Computed values

Calculations on Sr2AlS3 (space group Cm) with DFT-r2SCAN yield a volume of 27.1 Å3/atom.
With r2SCAN+U, we obtain for Ca3Co2O5 (space group Amm2) a volume of 13.1 Å3/atom.
Calculations on Na6NiO4 (space group Cmc2_1) with r2SCAN+U yield a heat of formation of -1.36 eV per atom.
With the RPA on formation and cohesion (on r2SCAN's orbitals), we obtain for LiSc2O3 (space group Immm) a RPA formation energy of -3.17 eV per atom and a RPA cohesive energy of 5.95 eV per atom.
Calculations on BaMg3O4 (space group P4/nmm) with DFT-r2SCAN yield a heat of formation of -2.79 eV per atom.
Calculations on CuMg2GaS4 (space group I-4) with DFT-HSE06 yield a calculated direct gap E_g^dir of 2.98 eV.
Calculations on TiTaFe4Sn2 (space group P4/mmm) with DFT-r2SCAN yield a heat of formation of -0.07 eV per atom.
Calculations on GaS2 (space group P2_1/c) with r2SCAN+rVV10 yield a heat of formation of -0.63 eV per atom.
With DFT-r2SCAN, we obtain for Ga5TiO4 (space group P2_1/c) a density ρ of 5.22 g cm⁻³, a decomposition energy (negative if stable) of 68 meV per atom, a crystal binding energy relative to isolated atoms of 4.66 eV per atom and a density of states at the Fermi energy of 0.10 per eV per atom.
Calculations on Rb2(NH2)Cl (space group Pbcm) with r2SCAN+rVV10 yield a volume of 19.5 Å3/atom.
Calculations on K2CuFe2(SH)S3 (space group Aem2) with DFT-r2SCAN yield a density ρ of 3.23 g cm⁻³, a decomposition energy (negative if stable) of 113 meV per atom and a crystal binding energy relative to isolated atoms of 3.63 eV per atom.
With r2SCAN+DMFT at 600 K with a fixed double counting, paramagnetic, we obtain for ScFeSi (space group P-62m) (double counting: fixed, bands: r2scan, kelvin: 600) a PM-state E_gap (DMFT) of 0.0 eV, a largest screened local moment along one axis from paramagnetic DMFT of 1.00 μB and a largest instantaneous local magnetic moment along one axis from DMFT of 1.98 μB.
With r2SCAN+rVV10, we obtain for Ni2Bi (space group Pnma) a volume of 15.2 Å3/atom.
With DFT-r2SCAN, we obtain for the (203) surface of Ca2CuFeO3S (space group P4/nmm) a surface energy of 0.89 J m-2.
Calculations on Mg2BeB2C3 (space group Amm2) with the RPA on formation and cohesion (on r2SCAN's orbitals) yield a RPA formation energy of -0.05 eV per atom and a RPA cohesive energy of 4.85 eV per atom.
Calculations on TiFeAs2 (space group P-3m1) with DFT-r2SCAN yield a K_0 of 87 GPa.